cubic MnPdZn₂ (No. 225) by r²SCAN → per-atom electron population of the occupied Mn(3d) states 5.7, centre of gravity of the occupied Mn 3d states with respect to the Fermi energy -3.23 eV, per-atom electron population of the occupied Pd(4d) states 9.5, centre of gravity of the occupied Pd 4d states with respect to the Fermi energy -3.50 eV, per-atom electron population of the occupied Zn(3d) states 10, centre of gravity of the occupied Zn 3d states with respect to the Fermi energy -7.57 eV
trigonal La₂CF₂ (No. 164) by r²SCAN → per-atom electron population of the occupied F(2p) states 5.5, fluorine 2p band centre (filled states only, valence band top at zero) -6.42 eV
SrPd4In6 (P-6m2) by r²SCAN → per-atom electron population of the occupied Pd(4d) states 9.4, centre of gravity of the occupied Pd 4d states with respect to the Fermi energy -3.15 eV, per-atom electron population of the occupied In(5s) states 1.1, centre of gravity of the occupied In 5s states with respect to the Fermi energy -5.58 eV, per-atom electron population of the occupied In(5p) states 2.1, centre of gravity of the occupied In 5p states with respect to the Fermi energy -3.20 eV
Gd3Pt2In3 (P-62m) by r²SCAN → per-atom electron population of the occupied Gd(5d) states 2.1, centre of gravity of the occupied Gd 5d states with respect to the Fermi energy -2.65 eV, per-atom electron population of the occupied Gd(4f) states 7.1, centre of gravity of the occupied Gd 4f states with respect to the Fermi energy -5.31 eV, per-atom electron population of the occupied Pt(5d) states 9.0, centre of gravity of the occupied Pt 5d states with respect to the Fermi energy -3.44 eV
tetragonal Ba₂CuIn₄Ga₃ (No. 115) by r²SCAN → per-atom electron population of the occupied Ba(5p) states 5.9, centre of gravity of the occupied Ba 5p states with respect to the Fermi energy -13.78 eV, per-atom electron population of the occupied Cu(3d) states 9.8, centre of gravity of the occupied Cu 3d states with respect to the Fermi energy -2.70 eV, per-atom electron population of the occupied In(5s) states 1.1, centre of gravity of the occupied In 5s states with respect to the Fermi energy -5.66 eV
triclinic silver dimolybdate (Ag₂Mo₂O₇) (No. 2) by r²SCAN → per-atom electron population of the occupied Ag(4d) states 9.8, silver 4d band centre (filled states only, valence band top at zero) -1.55 eV, per-atom electron population of the occupied Mo(4d) states 3.4, molybdenum 4d band centre (filled states only, valence band top at zero) -4.98 eV, per-atom electron population of the occupied O(2p) states 4.8, oxygen 2p band centre (filled states only, valence band top at zero) -3.51 eV
tetragonal MgAg₂Ge (No. 123) by r²SCAN → per-atom electron population of the occupied Ag(4d) states 9.8, centre of gravity of the occupied Ag 4d states with respect to the Fermi energy -5.26 eV, per-atom electron population of the occupied Ge(4s) states 1.8, centre of gravity of the occupied Ge 4s states with respect to the Fermi energy -8.34 eV, per-atom electron population of the occupied Ge(4p) states 3.6, centre of gravity of the occupied Ge 4p states with respect to the Fermi energy -3.04 eV
Ti12PtIn3 (P4/mmm) by r²SCAN → per-atom electron population of the occupied Ti(3d) states 2.9, centre of gravity of the occupied Ti 3d states with respect to the Fermi energy -1.48 eV, per-atom electron population of the occupied Pt(5d) states 8.8, centre of gravity of the occupied Pt 5d states with respect to the Fermi energy -4.08 eV, per-atom electron population of the occupied In(5s) states 1.2, centre of gravity of the occupied In 5s states with respect to the Fermi energy -6.37 eV
orthorhombic Ag₇Au₂In₂Sn (No. 44) by r²SCAN → per-atom electron population of the occupied In(5p) states 2.5, centre of gravity of the occupied In 5p states with respect to the Fermi energy -3.43 eV, per-atom electron population of the occupied Sn(5s) states 1.6, centre of gravity of the occupied Sn 5s states with respect to the Fermi energy -7.67 eV, per-atom electron population of the occupied Sn(5p) states 3.3, centre of gravity of the occupied Sn 5p states with respect to the Fermi energy -3.25 eV
monoclinic RhSnS₄ (No. 12) by r²SCAN+rVV10 → per-atom electron population of the occupied Rh(4d) states 7.7, centre of gravity of the occupied Rh 4d states with respect to the Fermi energy -2.54 eV, per-atom electron population of the occupied Sn(5s) states 1.2, centre of gravity of the occupied Sn 5s states with respect to the Fermi energy -7.50 eV, per-atom electron population of the occupied Sn(5p) states 2.0, per-atom electron population of the occupied S(3p) states 4.4
monoclinic Bi(TeO₃)F (No. 11) by r²SCAN → per-atom electron population of the occupied Bi(6s) states 1.8, bismuth 6s band centre (filled states only, valence band top at zero) -7.78 eV, per-atom electron population of the occupied Bi(6p) states 1.2, bismuth 6p band centre (filled states only, valence band top at zero) -3.94 eV, per-atom electron population of the occupied Te(5s) states 1.3, tellurium 5s band centre (filled states only, valence band top at zero) -7.92 eV
orthorhombic bismuth oxysulfide (Bi₂O₂S) (No. 58) by r²SCAN → per-atom electron population of the occupied S(3p) states 4.9, sulfur 3p band centre (filled states only, valence band top at zero) -1.19 eV
triclinic Hg₆As₂ICl₂ (No. 2) by r²SCAN+rVV10 → per-atom electron population of the occupied Hg(5d) states 9.9, centre of gravity of the occupied Hg 5d states with respect to the Fermi energy -7.28 eV, per-atom electron population of the occupied As(4s) states 1.9, centre of gravity of the occupied As 4s states with respect to the Fermi energy -11.34 eV, per-atom electron population of the occupied As(4p) states 3.7, centre of gravity of the occupied As 4p states with respect to the Fermi energy -3.74 eV
hexagonal Ba₂Sr₃Al₅Sn (No. 187) by r²SCAN → per-atom electron population of the occupied Sn(5p) states 4.2, centre of gravity of the occupied Sn 5p states with respect to the Fermi energy -1.04 eV
trigonal Rb₃NaCr₂O₈ (No. 164) by r²SCAN → per-atom electron population of the occupied Rb(4p) states 6.0, rubidium 4p band centre (filled states only, valence band top at zero) -8.26 eV, per-atom electron population of the occupied Cr(3d) states 3.9, chromium 3d band centre (filled states only, valence band top at zero) -3.22 eV, per-atom electron population of the occupied O(2p) states 4.8, oxygen 2p band centre (filled states only, valence band top at zero) -1.63 eV
orthorhombic Sr₂Rh₂Ge (No. 43) by r²SCAN → per-atom electron population of the occupied Rh(4d) states 8.7, centre of gravity of the occupied Rh 4d states with respect to the Fermi energy -1.93 eV, per-atom electron population of the occupied Ge(4s) states 1.5, centre of gravity of the occupied Ge 4s states with respect to the Fermi energy -8.94 eV, per-atom electron population of the occupied Ge(4p) states 3.2, centre of gravity of the occupied Ge 4p states with respect to the Fermi energy -2.92 eV